DFT results

Calculations on an N atom (in C4H13NSi2; bonded to H and 2 Si, and to Rh of the surface) of reacted SiMe3(NHSiMe3) (split into C4H13NSi2 (on Rh) and 2 × CH3 (on Rh)) on clean (111) surface of rhodium (coverage 1.01 × 10¹⁴ cm⁻²) with RPBE ΔSCF on r²SCAN+rVV10 geometries (remark: its lab check passed, but had no case like this; other products may be lower) yield an EB(N 1s) (EF = 0, calibrated to one experimental line) of 398.07 eV. With ωB97M-V//PBE0-D3(BJ), we obtain for the gas-phase reaction TaCl4(NEtMe) → TaCl3(NEtMe) + Cl a ΔH_diss(298 K) of the bond of 358.4 kJ mol⁻¹, a Gibbs free energy of reaction at 298 K and 1 bar of 319 kJ mol⁻¹, a Gibbs free energy of reaction at 500 K and 1 bar of 292 kJ mol⁻¹ and a Gibbs free energy of reaction at 700 K and 1 bar of 265 kJ mol⁻¹. With HSE06+rVV10 on r²SCAN+rVV10 geometries, we obtain for In single atom on defective free-standing 1H-MoS₂ monolayer with a seven-atom vacancy (1 Mo + its 6 S neighbours) (remark: the same calculation in r2SCAN+rVV10 missed its lab check; the empty opening is metastable) an adsorption energy at the most stable site, relative to the isolated atom (positive = bound) of 6.57 eV and a most favourable site energy, adatom on the perfect sheet taken as zero of -5.08 eV. With HSE06 (relaxed in HSE06), we obtain for absorbed moisture (a single H2O, molecular or as two -OH groups) in amorphous indium-gallium-zinc oxide with a metal atom ratio of 2:1:3 (mean over sites beside voids, Fermi level at the conduction band minimum, against water vapour) (remark: a learned potential made the glass; not checked against measurements, and a related check on crystals missed; without dispersion) a formation energy (charge 0, as two hydroxyls) of -0.95 eV and a formation energy (charge 0, as a whole molecule) of -0.16 eV. Calculations on an O atom (bonded to 1 B at 1.37 Å and 1 Si at 1.68 Å with an angle of 150°; bonded to the added B; 0.7 Å into the amorphous Si4O5N2 from the interface) at a Si dangling bond (backed by two N and one O) with B in place of the Si (charge 0; 1.6 Å into the amorphous Si4O5N2 from the interface) in a stack of Si₄O₅N₂ layer on the (001) surface of silicon with HSE06 ΔSCF (remark: atoms' shifts narrowly missed their lab check; one small model of the interface) yield an O 1s XPS peak shift toward higher binding energy from the average position inside the amorphous Si₄O₅N₂ before the defect is introduced of -0.56 eV. With DFT-r2SCAN, we obtain for a Ga atom (with a share of the trapped electrons; neighbours O at 1.89, 1.90 and 1.95 Å; nearest metal Zn at 2.50 Å; 1.47 Å from the defect) at an O vacancy (charge 0; the missing O was bonded to 1 Ga and 2 Zn; nearest metals Ga at 1.5 Å, Zn at 1.5 Å, Zn at 2.2 Å, Ga at 3.2 Å and Ga at 3.6 Å) in InGaZnO₄ in the amorphous state (remark: not checked against measurements; a learned potential made the glass; with the core hole its sign may differ) an initial-state chemical shift of the Ga 1s binding energy from its mean in the defect-free film of -0.07 eV and a ΔEB(Ga 1s, initial state) with respect to the same site in the defect-free cell of 0.26 eV. Calculations on O vacancy in amorphous In–Ga–O with a cation ratio In:Ga of 1:2 (sample #4, 180 atoms) with DFT-r2SCAN (remark: a learned potential made the glass; not checked against measurements; corrected for the glass's own relaxation) yield a percolation threshold energy for long-range hopping above the most stable site, charge state +2 of 1.17 eV. Calculations on gallium-site chromium (CrGa) in beta-gallium oxide (charge +2, spin 1/2, on the Ga site with 4 O at a mean 1.84 Å, about Cs symmetry, nucleus: Ga with 6 O at 1.91 to 2.14 Å, 3.4 Å from the atom with the most spin, mean of 2 alike) with PBEsol on HSE06 geometries yield a nuclear quadrupole coupling constant (NQCC) of gallium-69 of 23.0 MHz and a net unpaired spin inside the atomic Voronoi polyhedron of 0.001 electrons. With DFT-r2SCAN, we obtain for 3C-SiC:B (F-43m, [B] = 1.8×10²¹ cm⁻³, 3.7% of C sites) (neutral dopants in a periodic supercell, undoped r2SCAN lattice parameters) (remark: not checked against measurements) a mean normal strain (εxx + εyy + εzz)/3 on freeing the cell of 0.289 %, a linear lattice strain per unit dopant concentration of 1.61 Å^3 and a calculated bandgap shift caused solely by the dopants' lattice strain of 0.006 eV. With scalar-relativistic Hartree-Fock, we obtain for an isolated neutral Cl–W atom pair (unrestricted formalism, lowest electronic state obtained) (remark: unlike r2SCAN's) a twice the total spin projection (2S_z) at 0.4 Å of 3, a twice the total spin projection (2S_z) at 0.45 Å of 3, a twice the total spin projection (2S_z) at 0.5 Å of 3, a twice the total spin projection (2S_z) at 0.9 Å of 3, a twice the total spin projection (2S_z) at 1.1 Å of 3 and a twice the total spin projection (2S_z) at 1.3 Å of 3. Calculations on gallium-site chromium (CrGa) in gallium nitride (charge-state-specific ground-state geometry) with DFT-HSE06 (remark: not checked against measurements) yield a relaxation volume ΔV_rel of the +1 charge state, Fermi energy at the valence band edge of -0.7 Å^3, a charge-state +1 relaxation volume, Fermi level pinned to the conduction band edge of 5.4 Å^3, a rate of change of the formation energy with equibiaxial tensile strain in (001), charge +1, Fermi level at the top of the valence band of -19 meV/% and a strain derivative of the defect formation energy under uniaxial tension along [100], charge state +1, Fermi level at the VBM of -6 meV/%. With RPBE//rev-vdW-DF2, we obtain for Mo(CO)₆* + O* → Mo(CO)₅* + CO₂* over Mo(110) at an O precoverage of 4.6 per nm² (surface cell area 1.75 nm²) (remark: the barrier may be too high, as the path starts above the reactants' lowest state; the clean surface's cell may differ in width) a difference in gas-referenced transition-state energy between the covered and clean surfaces (covered − clean) of 1.18 eV.